Simulation summary

TlBaI3 (Pnma); r2SCAN+rVV10; magnetization M 0.00 μB/atom
CoAl (P213); PBE; magnetization M 0.00 μB/atom
LiCrSe2 (Cmmm); r²SCAN; magnetization M 0.75 μB/atom
RbBa2Nb3O10 (P1); PBEsol; magnetization M 0.00 μB/atom
Ta2Te (P4/nmm); r2SCAN+rVV10; magnetization M 0.00 μB/atom
Li2Mg5B4N8 (C2); r²SCAN; magnetization M 0.00 μB/atom
Li2InAlF6 (P63); r²SCAN; magnetization M 0.00 μB/atom
RbY2SbS5 (P21/c); r²SCAN; magnetization M 0.00 μB/atom